Computed values

Compound & Symmetry & Case & Method & Remark & Calculated bandgap energy [eV] & expt. \\
\hline
HfPd$_4$Zn$_5$(101) surface & P4/mmm & film thickness 9.1 Å & HSE & - & 0.00 & - \\
BaZn2Ga5 & Immm & - & HSEsol & - & 0.00 & - \\
BaCd(110) surface & Pm$\bar{3}$m & film thickness 5.9 Å & HSE & - & 0.00 & - \\
SrPb$_5$Te$_6$ & P$\bar{3}$1m & - & LDA (VWN) & doubtful: the gap is so narrow that the bands may be crossed or inverted & 0.13 & - \\
ScAu$_5$(010) surface & C2/m & film thickness 8.1 Å & HSE12 & - & 0.00 & - \\
Sc$_5$GeTe$_5$ & C2/m & - & HSE & - & 0.00 & - \\
ZrTiI4 & Cm & sheet, 1 layer & r²SCAN+D3(BJ) & - & 0.35 & - \\
LaRuGe & P4/nmm & (100) surface, 12.9 Å film & r²SCAN+SOC & - & 0.00 & - \\
Nb$_5$Ga$_3$ & - & (101) film, about 11 Å thick, with tungsten in place of the outermost niobium & r²SCAN & - & 0.00 & - \\
ZrIrP & Pnma & (100) surface, 6.5 Å film & optB88-vdW & - & 0.00 & - \\
MgSiPAs & - & (010) film, thickness ≈ 8 Å, indexed as {110} in the underlying tetragonal cell, Sb substituted for the outermost As & DFT-LDA & - & 0.78 & - \\
NiPdF$_{10}$ & P$\bar{1}$ & - & TM & - & 0.00 & - \\
AcOH(10$\bar{1}$0) surface & R$\bar{3}$m & film thickness 6.0 Å & r²SCAN & - & 2.02 & - \\
BeAg2SnSe4 & I-42m & - & GGA-PBEsol & - & 0.00 & - \\
Ti$_5$Te(100) surface & Cmmm & film thickness 4.0 Å & MVS & - & 0.00 & - \\
YScCSe & P63mc & (11-20) surface, 9.0 Å film & GGA-PBEsol & - & 0.22 & - \\
Ag$_4$Cu(110) surface & P4/mmm & film thickness 6.1 Å & r²SCAN & - & 0.00 & - \\
Zr$_3$RhGa$_5$(10$\bar{1}$0) surface & P$\bar{6}$2m & film thickness 5.7 Å & HSE & - & 0.00 & - \\
Au$_5$In$_2$(001) surface & C2/c & film thickness 15.0 Å & HSE & - & 0.00 & - \\
SrPdSi$_3$(100) surface & I4mm & film thickness 6.4 Å & r²SCAN & - & 0.00 & - \\
LaSF(11$\bar{2}$0) surface & P$\bar{6}$m2 & film thickness 4.1 Å & HSE12s & - & 2.60 & bulk LaSF (tetragonal, PbFCl type, P4/nmm): optical gap = 3.0 eV (diffuse reflectance) \\
HfTaSi & I4/mmm & - & HSEsol & - & 0.00 & - \\
Rh2Pd3 & R-3m & (0001) surface, 11.1 Å film & HSE03 & - & 0.00 & - \\
Eu$_2$O$_2$S(11$\bar{2}$0) surface & P$\bar{3}$m1 & film thickness 3.8 Å & HSE & doubtful & 1.90 & - \\